crystal, symmetry, case, theory, remark, result, experiment
Ge2Sb4SeTe7, Cm, -, r²SCAN, doubtful: it includes the strain energy of another functional's geometry, formation enthalpy -0.11 eV per atom, -
zinc-blende CuCl, F-43m, "(110) surface, 9.4 Å film", r²SCAN+D3(BJ), -, calculated energy band gap 1.46 eV, bulk CuCl (F-43m): band gap = 3.4 eV (direct)
In2Al5AsSb6, Cm, -, HSE06@PBE, -, calculated energy band gap 1.30 eV, -
Rh6MgP4, "P-6m2, No. 187", -, GGA-PBE, -, mean density of states in a window of roughly ±0.4 eV centred on EF 0.441 states/eV per atom, -
AlGaInP3(11-20) slab, "P3m1, No. 156", 7.9 Å thick film, HSE06@PBE, -, "calculated direct gap Eg,dir 2.294 eV", -
magnesium oxide, "Fm-3m, No. 225", -, GGA-PBE, -, formation enthalpy -2.69 eV per atom, formation enthalpy = -601 kJ/mol (298 K)
Al4YN5, "Immm, No. 71", -, GGA-PBE, -, average electron effective mass 0.46 m₀, -
ordered Sn0.5Si0.5O2, "P2_1, No. 4", -, MACE-MPA-0 (machine-learned potential), -, bulk modulus B0 25 GPa, -